[HSE06] Rb2SnBr3Cl3 in Fmm2: calculated electronic gap between occupied and empty levels = 2.847 eV